Relaxed structures from a DFT study of S substituting for Si at the coincidence interface of C54 TiSi2(001) with N-terminated TiN(111)

They can include metastable forms and reference structures, such as a clean host or a free molecule. Learned potentials proposed many of the starting structures, and made any amorphous part.

A periodic cell (N76SSi79Ti97), relaxed in r2SCAN with the first 59 atoms held:
253
Lattice="11.873 4.1324 0 2.3153 12.3972 0 0.3063 0.0938 21.0042" pbc="T T T"
Ti 1.578 0.713 17.341
Ti 7.681 5.336 17.333
Ti 9.275 7.725 17.336
Ti 6.421 7.929 17.324
Ti 3.5 8.15 17.324
Ti 5.175 10.5 17.3
Ti 6.746 12.921 17.267
Ti 6.043 2.951 17.36
Ti 3.167 3.127 17.389
Ti 10.599 5.1 17.385
Ti 4.798 5.538 17.368
Ti 1.856 5.755 17.435
Ti 12.162 7.48 17.368
Ti 10.864 10.109 17.398
Ti 7.993 10.312 17.367
Ti 2.295 10.737 17.427
Ti 12.488 12.507 17.434
Ti 9.603 12.75 17.401
Ti 11.27 15.127 17.386
N 4.554 2.164 18.408
N 10.671 6.753 18.432
N 7.794 7.007 18.414
N 2.052 7.411 18.446
N 1.678 2.338 18.463
N 6.182 4.607 18.523
N 6.521 9.55 18.486
N 5.36 12.186 18.52
N 9.073 4.479 18.644
N 9.327 9.389 18.632
N 3.772 9.729 18.599
N 10.901 11.841 18.568
N 8.017 12.063 18.587
N 9.78 14.42 18.577
N 14.333 16.489 18.624
N 12.162 9.112 18.674
N 12.675 14.261 18.685
N 3.288 4.793 19.037
N 4.884 7.175 19.005
Ti 4.228 11.303 19.947
Si 6.691 12.444 19.869
Si 4.202 8.616 19.964
Ti 9.151 11.1 19.983
Si 9.044 5.598 20.117
Ti 6.818 7.095 20.14
Ti 11.35 15.359 20.13
Si 1.913 1.937 20.195
Ti 4.386 2.995 20.168
Si 6.701 4.378 20.225
Si 4.327 5.831 20.167
Ti 11.506 7.205 20.189
Si 9.211 8.439 20.199
Si 6.61 9.917 20.213
Si 9.079 14.273 20.209
Si 11.72 4.642 20.271
Ti 1.909 7.104 20.342
Si 11.635 9.757 20.302
Si 11.436 12.152 20.262
Si 13.279 13.705 20.264
Si 2.072 4.324 20.4
Ti 2.793 9.056 1.202
Si 7.553 11.805 1.216
Ti 5.237 13.241 1.173
Ti 9.976 4.938 1.28
Ti 5.227 4.989 1.303
Si 5.192 7.702 1.304
Ti 7.583 9.057 1.255
Si 9.973 10.435 1.343
Si 5.21 10.573 1.276
Si 2.758 11.773 1.278
Ti 9.936 13.188 1.26
Si 12.347 14.669 1.331
Si 0.55 2.249 1.419
Si 5.262 2.244 1.391
Si 7.549 3.537 1.36
Si 2.889 3.596 1.401
Si 2.921 6.319 1.375
Si 7.676 6.346 1.366
Si 9.938 7.645 1.381
Ti 12.392 9.078 1.457
Si 12.28 11.752 1.502
Si 2.862 2.192 3.411
Si 2.818 7.693 3.446
Ti 5.223 9.11 3.397
Si 2.895 10.476 3.416
Si 7.621 10.491 3.377
Si 5.151 11.863 3.395
Ti 7.562 13.197 3.442
Ti 0.498 0.793 3.47
Si 5.191 3.572 3.477
Si 9.92 3.559 3.476
Ti 7.583 4.929 3.51
Ti 2.854 4.96 3.54
Si 10.008 6.337 3.475
Si 5.253 6.386 3.475
Si 7.59 7.66 3.452
Si 12.299 7.664 3.538
Ti 9.99 9.063 3.484
Si 9.95 11.785 3.475
Ti 12.325 13.239 3.487
Si 9.971 14.592 3.454
Si 12.394 10.49 3.573
Si 3.948 1.606 5.512
Si 11.077 5.468 5.547
Si 6.448 8.404 5.509
Si 1.806 8.566 5.535
Si 4.029 9.795 5.54
Si 8.753 9.784 5.536
Ti 6.423 11.228 5.533
Ti 1.601 2.854 5.643
Ti 6.444 2.877 5.605
Si 8.806 4.241 5.635
Si 1.564 5.478 5.648
Si 6.31 5.577 5.632
Si 11.207 8.494 5.639
Si 4.143 12.624 5.62
Si 8.766 12.565 5.606
Si 11.092 13.842 5.642
Ti 13.509 15.252 5.586
Si 4.049 4.145 5.707
Ti 8.806 6.971 5.667
Ti 4.018 7.064 5.672
Ti 11.165 11.089 5.721
Si 10.907 6.9 7.498
Si 1.919 7.143 7.457
Si 6.358 9.708 7.52
Si 8.479 8.502 7.627
Si 11.122 4.098 7.702
Si 3.924 5.537 7.745
Ti 6.352 7.055 7.698
Ti 8.746 11.044 7.701
Ti 3.983 11.209 7.676
Si 6.416 4.378 7.844
Si 11.094 12.582 7.773
Si 8.88 13.718 7.779
Si 13.413 13.993 7.84
Ti 11.047 15.239 7.819
Si 1.757 4.07 7.852
Si 8.591 5.46 7.856
Si 4.262 8.558 7.862
Si 1.263 1.539 8.068
Si 6.353 12.076 8.055
S 4.339 1.928 8.278
Si 11.494 10.245 8.304
Si 9.607 9.384 9.501
Si 8.082 6.992 9.552
Si 3.219 9.745 9.575
Ti 1.87 5.769 9.849
Si 7.415 10.862 9.839
Ti 10.503 5.134 9.914
Ti 12.107 7.555 9.916
Si 5.767 8.208 9.852
Ti 12.585 12.529 9.897
Ti 6.044 2.871 9.982
Ti 3.152 3.087 9.972
Ti 4.988 5.541 10.009
Si 3.914 12.237 9.958
Ti 9.688 12.631 9.98
Si 11.32 15.139 10.273
N 6.55 9.556 10.784
N 12.029 4.192 11.032
N 3.347 4.843 11.027
N 10.707 6.744 11.108
N 5.002 7.245 11.124
N 2.006 7.412 11.101
N 12.333 9.144 11.142
N 8.109 11.914 11.11
N 9.822 14.388 11.137
N 4.561 2.238 11.189
N 1.688 2.49 11.162
N 9.128 4.282 11.195
N 6.219 4.55 11.154
N 7.847 6.973 11.244
N 9.415 9.37 11.221
N 11.031 11.819 11.174
N 5.146 12.213 11.197
N 12.542 14.191 11.194
N 3.606 9.796 11.269
Ti 3.07 1.49 12.314
Ti 9.262 6.019 12.33
Ti 3.366 6.513 12.27
Ti 10.838 8.407 12.319
Ti 12.341 10.812 12.308
Ti 6.578 11.309 12.345
Ti 8.203 13.649 12.328
Ti 7.529 3.677 12.4
Ti 4.663 3.918 12.405
Ti 1.867 4.14 12.376
Ti 12.136 5.848 12.351
Ti 6.345 6.218 12.401
Ti 7.932 8.646 12.357
Ti 4.984 8.864 12.398
Ti 2.099 9.043 12.351
Ti 9.554 11.031 12.373
Ti 3.718 11.463 12.448
Ti 12.838 15.804 12.443
Ti 11.099 13.423 12.475
N 1.569 0.762 13.64
N 6.059 2.927 13.621
N 3.175 3.155 13.637
N 10.603 5.101 13.612
N 7.715 5.308 13.629
N 4.789 5.556 13.618
N 1.914 5.78 13.621
N 12.198 7.513 13.612
N 9.305 7.705 13.596
N 6.413 7.927 13.594
N 3.512 8.135 13.606
N 10.904 10.089 13.635
N 8.008 10.313 13.578
N 5.137 10.527 13.61
N 12.503 12.476 13.645
N 9.608 12.709 13.633
N 6.736 12.934 13.602
N 2.256 10.713 13.664
N 11.277 15.108 13.666
Ti 4.562 2.223 14.844
Ti 7.774 6.974 14.84
Ti 4.921 7.189 14.841
Ti 6.517 9.582 14.849
Ti 8.142 11.96 14.83
Ti 5.242 12.19 14.838
Ti 1.674 2.439 14.88
Ti 11.928 4.153 14.915
Ti 9.077 4.372 14.873
Ti 6.183 4.587 14.919
Ti 3.31 4.83 14.905
Ti 10.671 6.758 14.866
Ti 2.031 7.399 14.912
Ti 12.286 9.164 14.882
Ti 9.399 9.388 14.855
Ti 3.634 9.821 14.867
Ti 11.017 11.768 14.93
Ti 12.654 14.155 14.913
Ti 9.77 14.382 14.89
N 3.06 1.49 16.079
N 7.577 3.646 16.124
N 4.668 3.878 16.128
N 1.798 4.102 16.136
N 12.067 5.821 16.114
N 9.187 6.044 16.118
N 6.274 6.251 16.113
N 3.403 6.471 16.149
N 10.786 8.454 16.108
N 7.893 8.649 16.078
N 5.023 8.844 16.076
N 9.5 11.054 16.146
N 6.642 11.248 16.051
N 3.768 11.46 16.128
N 8.258 13.667 16.082
N 2.135 9.074 16.153
N 12.396 10.827 16.166
N 11.131 13.447 16.157
N 12.771 15.818 16.155

A periodic cell (N76SSi79Ti97), relaxed in r2SCAN with the first 59 atoms held:
253
Lattice="11.873 4.1324 0 2.3153 12.3972 0 0.3063 0.0938 21.0042" pbc="T T T"
Ti 1.578 0.713 17.341
Ti 7.681 5.336 17.333
Ti 9.275 7.725 17.336
Ti 6.421 7.929 17.324
Ti 3.5 8.15 17.324
Ti 5.175 10.5 17.3
Ti 6.746 12.921 17.267
Ti 6.043 2.951 17.36
Ti 3.167 3.127 17.389
Ti 10.599 5.1 17.385
Ti 4.798 5.538 17.368
Ti 1.856 5.755 17.435
Ti 12.162 7.48 17.368
Ti 10.864 10.109 17.398
Ti 7.993 10.312 17.367
Ti 2.295 10.737 17.427
Ti 12.488 12.507 17.434
Ti 9.603 12.75 17.401
Ti 11.27 15.127 17.386
N 4.554 2.164 18.408
N 10.671 6.753 18.432
N 7.794 7.007 18.414
N 2.052 7.411 18.446
N 1.678 2.338 18.463
N 6.182 4.607 18.523
N 6.521 9.55 18.486
N 5.36 12.186 18.52
N 9.073 4.479 18.644
N 9.327 9.389 18.632
N 3.772 9.729 18.599
N 10.901 11.841 18.568
N 8.017 12.063 18.587
N 9.78 14.42 18.577
N 14.333 16.489 18.624
N 12.162 9.112 18.674
N 12.675 14.261 18.685
N 3.288 4.793 19.037
N 4.884 7.175 19.005
Ti 4.228 11.303 19.947
Si 6.691 12.444 19.869
Si 4.202 8.616 19.964
Ti 9.151 11.1 19.983
Si 9.044 5.598 20.117
Ti 6.818 7.095 20.14
Ti 11.35 15.359 20.13
Si 1.913 1.937 20.195
Ti 4.386 2.995 20.168
Si 6.701 4.378 20.225
Si 4.327 5.831 20.167
Ti 11.506 7.205 20.189
Si 9.211 8.439 20.199
Si 6.61 9.917 20.213
Si 9.079 14.273 20.209
Si 11.72 4.642 20.271
Ti 1.909 7.104 20.342
Si 11.635 9.757 20.302
Si 11.436 12.152 20.262
Si 13.279 13.705 20.264
Si 2.072 4.324 20.4
Ti 2.783 9.031 1.205
Ti 7.578 9.03 1.247
Si 7.547 11.789 1.206
Ti 5.23 13.219 1.164
Ti 9.971 4.915 1.288
Ti 5.221 4.96 1.301
Si 5.181 7.677 1.306
Si 9.973 10.405 1.348
Si 5.197 10.535 1.267
Si 2.743 11.742 1.273
Ti 9.925 13.169 1.268
Si 0.545 2.235 1.409
Si 5.265 2.212 1.385
Si 7.545 3.517 1.372
Si 2.88 3.561 1.398
Si 2.917 6.301 1.373
Si 7.679 6.329 1.37
Si 9.933 7.626 1.387
Si 12.335 14.635 1.355
Ti 12.388 9.066 1.466
Si 12.27 11.739 1.523
Si 7.631 10.459 3.343
Ti 0.492 0.764 3.443
Si 2.895 2.155 3.431
Ti 5.211 9.077 3.402
Si 2.883 10.437 3.427
Si 5.14 11.824 3.353
Ti 7.557 13.169 3.442
Si 5.175 3.519 3.493
Si 9.911 3.53 3.496
Ti 2.841 4.93 3.518
Ti 7.59 4.918 3.521
Si 5.26 6.345 3.47
Si 10.014 6.314 3.48
Si 7.584 7.645 3.464
Si 12.327 7.622 3.528
Si 2.805 7.663 3.467
Ti 10.002 9.03 3.507
Si 9.951 11.765 3.476
Ti 12.333 13.205 3.539
Si 9.96 14.575 3.495
Si 12.396 10.462 3.607
Si 11.106 5.413 5.55
Si 6.423 8.38 5.54
Si 8.722 9.774 5.51
Ti 6.412 11.164 5.451
Si 4.068 12.503 5.524
Si 3.955 1.436 5.59
Ti 1.634 2.792 5.633
Si 4.059 4.18 5.601
Si 8.805 4.218 5.649
Si 11.232 8.41 5.644
Si 3.995 9.706 5.565
Si 8.8 12.528 5.587
Ti 13.507 15.194 5.616
Ti 6.377 2.837 5.693
Si 1.628 5.481 5.71
Si 6.293 5.531 5.651
Ti 8.812 6.948 5.661
Ti 4.059 6.979 5.668
Si 1.82 8.454 5.659
Ti 11.116 11.046 5.742
Si 11.079 13.837 5.681
Si 11.036 6.786 7.503
Si 6.379 9.87 7.542
Si 8.391 8.53 7.571
Si 12.994 11.265 7.619
Si 11.243 4.135 7.724
Ti 6.379 7.025 7.725
Ti 8.755 11.046 7.713
Ti 4.039 11.218 7.653
Si 4.573 2.938 7.761
Si 1.984 3.982 7.833
Si 6.445 12.296 7.763
Si 10.968 12.543 7.813
Si 8.774 13.777 7.824
Ti 11.105 15.236 7.83
Si 2.243 1.47 7.947
Si 6.619 4.392 7.888
Si 8.731 5.525 7.858
Si 4.411 8.681 7.93
Si 13.449 14.003 7.893
S 3.89 6.429 8.045
Si 11.265 9.547 7.997
Si 9.524 9.307 9.524
Si 8.137 7.061 9.554
Si 3.292 9.811 9.587
Ti 1.878 5.803 9.833
Si 7.408 10.873 9.83
Ti 10.485 5.132 9.932
Ti 12.108 7.599 9.909
Si 5.794 8.23 9.894
Si 3.907 12.328 9.931
Ti 12.53 12.611 9.95
Ti 6.082 2.926 10.002
Ti 3.169 3.08 9.966
Ti 4.984 5.52 9.958
Ti 9.653 12.667 9.999
Si 11.316 15.165 10.274
N 6.56 9.582 10.802
N 12.025 4.218 11.012
N 3.336 4.861 10.983
N 4.573 2.223 11.118
N 1.665 2.494 11.133
N 10.71 6.763 11.104
N 5.002 7.239 11.114
N 1.992 7.441 11.073
N 12.325 9.173 11.106
N 11.023 11.829 11.145
N 8.091 11.925 11.101
N 9.118 4.306 11.198
N 6.221 4.589 11.163
N 7.849 6.997 11.246
N 9.421 9.386 11.242
N 5.146 12.219 11.174
N 12.548 14.223 11.206
N 9.831 14.408 11.153
N 3.604 9.805 11.282
Ti 3.071 1.513 12.3
Ti 12.136 5.87 12.344
Ti 9.26 6.043 12.334
Ti 3.361 6.519 12.255
Ti 10.846 8.422 12.316
Ti 12.342 10.826 12.295
Ti 6.565 11.329 12.334
Ti 8.199 13.665 12.322
Ti 7.53 3.696 12.406
Ti 4.657 3.924 12.394
Ti 1.874 4.147 12.353
Ti 6.341 6.23 12.381
Ti 7.937 8.662 12.377
Ti 4.985 8.88 12.42
Ti 2.101 9.052 12.356
Ti 9.553 11.052 12.376
Ti 3.716 11.486 12.428
Ti 11.092 13.435 12.48
Ti 12.83 15.816 12.453
N 1.569 0.774 13.631
N 6.053 2.938 13.614
N 3.173 3.163 13.624
N 10.602 5.113 13.612
N 7.712 5.323 13.63
N 4.785 5.563 13.607
N 1.911 5.789 13.609
N 12.201 7.526 13.606
N 9.307 7.72 13.601
N 6.411 7.932 13.594
N 3.51 8.139 13.603
N 10.904 10.104 13.631
N 8.005 10.329 13.58
N 5.134 10.54 13.606
N 12.5 12.485 13.642
N 9.606 12.721 13.637
N 6.734 12.947 13.594
N 2.259 10.726 13.664
N 11.276 15.119 13.669
Ti 4.557 2.233 14.838
Ti 7.77 6.985 14.842
Ti 4.916 7.194 14.837
Ti 8.142 11.968 14.829
Ti 5.241 12.194 14.83
Ti 1.675 2.447 14.871
Ti 11.927 4.164 14.915
Ti 9.079 4.384 14.879
Ti 6.177 4.595 14.914
Ti 3.304 4.834 14.89
Ti 10.671 6.768 14.867
Ti 2.03 7.407 14.911
Ti 12.286 9.172 14.877
Ti 9.402 9.395 14.859
Ti 6.517 9.589 14.852
Ti 3.634 9.828 14.865
Ti 11.018 11.778 14.932
Ti 12.654 14.164 14.913
Ti 9.767 14.39 14.885
N 3.059 1.492 16.076
N 7.573 3.652 16.121
N 4.664 3.883 16.124
N 1.798 4.106 16.133
N 12.069 5.826 16.112
N 9.186 6.05 16.117
N 6.272 6.254 16.113
N 3.401 6.471 16.146
N 10.788 8.46 16.109
N 7.893 8.655 16.081
N 5.021 8.846 16.074
N 9.499 11.059 16.145
N 6.641 11.254 16.05
N 3.768 11.464 16.126
N 8.256 13.673 16.079
N 2.135 9.077 16.153
N 12.396 10.831 16.165
N 11.129 13.453 16.157
N 12.772 15.823 16.155

A periodic cell (N76SSi79Ti97), relaxed in r2SCAN with the first 59 atoms held:
253
Lattice="11.873 4.1324 0 2.3153 12.3972 0 0.3063 0.0938 21.0042" pbc="T T T"
Ti 1.578 0.713 17.341
Ti 7.681 5.336 17.333
Ti 9.275 7.725 17.336
Ti 6.421 7.929 17.324
Ti 3.5 8.15 17.324
Ti 5.175 10.5 17.3
Ti 6.746 12.921 17.267
Ti 6.043 2.951 17.36
Ti 3.167 3.127 17.389
Ti 10.599 5.1 17.385
Ti 4.798 5.538 17.368
Ti 1.856 5.755 17.435
Ti 12.162 7.48 17.368
Ti 10.864 10.109 17.398
Ti 7.993 10.312 17.367
Ti 2.295 10.737 17.427
Ti 12.488 12.507 17.434
Ti 9.603 12.75 17.401
Ti 11.27 15.127 17.386
N 4.554 2.164 18.408
N 10.671 6.753 18.432
N 7.794 7.007 18.414
N 2.052 7.411 18.446
N 1.678 2.338 18.463
N 6.182 4.607 18.523
N 6.521 9.55 18.486
N 5.36 12.186 18.52
N 9.073 4.479 18.644
N 9.327 9.389 18.632
N 3.772 9.729 18.599
N 10.901 11.841 18.568
N 8.017 12.063 18.587
N 9.78 14.42 18.577
N 14.333 16.489 18.624
N 12.162 9.112 18.674
N 12.675 14.261 18.685
N 3.288 4.793 19.037
N 4.884 7.175 19.005
Ti 4.228 11.303 19.947
Si 6.691 12.444 19.869
Si 4.202 8.616 19.964
Ti 9.151 11.1 19.983
Si 9.044 5.598 20.117
Ti 6.818 7.095 20.14
Ti 11.35 15.359 20.13
Si 1.913 1.937 20.195
Ti 4.386 2.995 20.168
Si 6.701 4.378 20.225
Si 4.327 5.831 20.167
Ti 11.506 7.205 20.189
Si 9.211 8.439 20.199
Si 6.61 9.917 20.213
Si 9.079 14.273 20.209
Si 11.72 4.642 20.271
Ti 1.909 7.104 20.342
Si 11.635 9.757 20.302
Si 11.436 12.152 20.262
Si 13.279 13.705 20.264
Si 2.072 4.324 20.4
Ti 2.787 9.061 1.2
Ti 7.582 9.058 1.237
Si 7.552 11.817 1.211
Ti 5.238 13.243 1.173
Ti 9.971 4.931 1.268
Ti 5.222 4.979 1.298
Si 5.187 7.7 1.294
Si 9.972 10.434 1.343
Si 5.206 10.572 1.27
Si 2.75 11.771 1.279
Ti 9.937 13.197 1.272
Si 12.344 14.666 1.347
Si 0.549 2.252 1.419
Si 5.273 2.252 1.403
Si 7.546 3.539 1.376
Si 2.881 3.58 1.399
Si 2.917 6.316 1.371
Si 7.673 6.346 1.355
Si 9.95 7.656 1.372
Ti 12.392 9.086 1.449
Si 12.279 11.768 1.508
Si 7.613 10.488 3.347
Si 2.904 2.186 3.444
Si 9.997 6.332 3.422
Si 2.784 7.698 3.438
Si 7.572 7.688 3.418
Ti 5.194 9.103 3.386
Si 2.866 10.487 3.424
Si 5.13 11.856 3.373
Ti 0.487 0.801 3.469
Si 5.163 3.56 3.509
Si 9.921 3.577 3.491
Ti 7.594 4.949 3.519
Ti 2.837 4.957 3.523
Si 5.253 6.369 3.461
Si 12.308 7.676 3.518
Ti 9.999 9.062 3.491
Si 9.946 11.793 3.468
Ti 7.558 13.202 3.458
Ti 12.311 13.243 3.515
Si 9.96 14.617 3.509
Si 12.378 10.49 3.57
Si 11.03 5.673 5.533
Si 6.433 8.426 5.51
Si 3.998 9.786 5.525
Si 8.723 9.806 5.489
Ti 6.402 11.198 5.477
Si 3.961 1.461 5.599
Ti 1.654 2.852 5.603
Si 1.51 5.456 5.607
Si 6.302 5.572 5.624
Ti 8.731 6.965 5.564
Ti 4.036 7.085 5.602
Si 1.797 8.532 5.593
Si 8.795 12.541 5.591
Si 4.086 12.583 5.612
Ti 13.502 15.285 5.627
Ti 6.352 2.876 5.703
Si 8.852 4.269 5.666
Si 11.114 8.26 5.727
Ti 11.129 11.076 5.712
Si 11.088 13.852 5.685
Si 3.961 4.325 5.757
Si 8.487 8.501 7.499
Si 6.371 9.79 7.535
Si 13.178 11.22 7.545
Ti 6.36 7.038 7.697
Ti 8.756 11.045 7.699
Ti 4.03 11.156 7.662
Si 4.596 2.796 7.76
Si 11.231 3.937 7.848
Si 2.225 3.988 7.797
Si 8.647 5.552 7.842
Si 3.694 6.063 7.837
Si 4.327 8.591 7.834
Si 11.037 12.499 7.812
Si 8.855 13.755 7.81
Si 13.443 13.894 7.846
Ti 11.12 15.246 7.835
Si 6.546 4.415 7.887
Si 11.217 9.537 7.915
Si 6.402 12.233 7.867
Si 2.051 1.431 8.001
S 11.614 6.215 8.107
Si 8.15 7.094 9.543
Si 9.511 9.299 9.508
Si 3.279 9.72 9.575
Si 5.767 8.204 9.843
Si 7.393 10.862 9.815
Ti 1.917 5.761 9.851
Si 3.915 12.234 9.931
Ti 6.103 2.909 10.004
Ti 3.191 3.012 9.968
Ti 10.49 5.113 9.991
Ti 4.971 5.533 9.989
Ti 12.131 7.541 9.992
Ti 9.673 12.638 9.993
Ti 12.552 12.598 9.955
Si 11.308 15.14 10.282
N 6.546 9.559 10.778
N 12.033 4.201 11.028
N 3.348 4.827 11.006
N 4.589 2.202 11.132
N 5.01 7.23 11.116
N 2 7.417 11.087
N 12.337 9.159 11.124
N 8.101 11.901 11.096
N 1.671 2.475 11.156
N 9.113 4.277 11.214
N 6.225 4.567 11.165
N 10.714 6.755 11.154
N 7.857 6.976 11.24
N 9.432 9.37 11.235
N 11.034 11.808 11.151
N 5.151 12.2 11.182
N 12.554 14.205 11.205
N 9.831 14.379 11.155
N 3.606 9.782 11.277
Ti 3.074 1.492 12.314
Ti 3.368 6.507 12.265
Ti 10.845 8.415 12.338
Ti 12.348 10.814 12.303
Ti 6.572 11.309 12.333
Ti 8.206 13.643 12.326
Ti 7.531 3.677 12.411
Ti 4.664 3.911 12.392
Ti 1.885 4.139 12.369
Ti 12.137 5.844 12.373
Ti 9.254 6.026 12.352
Ti 6.35 6.216 12.384
Ti 7.939 8.645 12.363
Ti 4.993 8.859 12.4
Ti 2.107 9.034 12.361
Ti 9.555 11.033 12.374
Ti 3.718 11.466 12.432
Ti 11.099 13.416 12.481
Ti 12.831 15.793 12.464
N 1.575 0.757 13.642
N 6.055 2.922 13.619
N 3.18 3.15 13.629
N 10.603 5.097 13.625
N 7.713 5.309 13.637
N 4.791 5.551 13.61
N 1.915 5.778 13.616
N 12.205 7.514 13.621
N 9.306 7.709 13.607
N 6.415 7.923 13.592
N 3.517 8.129 13.606
N 10.906 10.093 13.638
N 8.008 10.315 13.577
N 5.137 10.523 13.605
N 12.505 12.476 13.649
N 9.611 12.706 13.639
N 6.74 12.93 13.597
N 2.263 10.712 13.669
N 11.277 15.104 13.675
Ti 4.56 2.22 14.842
Ti 7.771 6.977 14.844
Ti 4.92 7.185 14.839
Ti 8.145 11.957 14.829
Ti 5.246 12.184 14.832
Ti 1.679 2.437 14.881
Ti 11.933 4.153 14.921
Ti 9.08 4.374 14.882
Ti 6.18 4.587 14.917
Ti 3.31 4.823 14.894
Ti 10.673 6.76 14.876
Ti 2.032 7.396 14.913
Ti 12.289 9.164 14.885
Ti 9.401 9.386 14.859
Ti 6.52 9.581 14.85
Ti 3.637 9.817 14.867
Ti 11.02 11.766 14.933
Ti 12.656 14.154 14.918
Ti 9.771 14.38 14.889
N 3.061 1.487 16.079
N 7.575 3.645 16.124
N 4.667 3.876 16.126
N 1.8 4.101 16.135
N 12.07 5.821 16.116
N 9.186 6.045 16.12
N 6.273 6.249 16.113
N 3.404 6.467 16.147
N 10.788 8.456 16.111
N 7.893 8.65 16.081
N 5.024 8.841 16.074
N 9.499 11.054 16.146
N 6.644 11.248 16.051
N 3.771 11.458 16.127
N 8.259 13.667 16.08
N 2.137 9.072 16.154
N 12.397 10.826 16.168
N 11.131 13.447 16.158
N 12.773 15.818 16.157
